First-principles data

- alpha-CsReO4 in I41/amd, (001) surface, 7.3 Å film: PBEsol ionization energy 7.37 eV
- Mo2S3Te in Pmc2_1, No. 26, freestanding sheet, 2-layer: rVV10 (remark: doubtful) ionization energy 6.04 eV
- (001)-oriented ZnO surface in Pnma, No. 62, 10.4 Å slab: HLE16 ionization energy 6.71 eV; vs observed: ZnO (P63mc): ionisation energy 7.47 eV (valence band maximum relative to vacuum)
- (11-20)-oriented RbZnP surface in P6_3/mmc, No. 194, 6.1 Å slab: r2SCAN ionization energy 3.77 eV